Calculated properties

DFT-HSE06 gives W on Al's site in wurtzite AlN (P63mc) (charge -1, spin 2, about Cs symmetry, nucleus: Al with 4 N at 1.85 to 1.91 Å, 2.92 Å from the atom with the most spin, mean of 2 alike) (remark: sensitive to the k-mesh; the isotropic part lacks core polarization) an a_iso(²⁷Al) of 4.25 MHz and a ²⁷Al dipolar hyperfine coupling b (A_∥ = a_iso + 2b) of 1.12 MHz.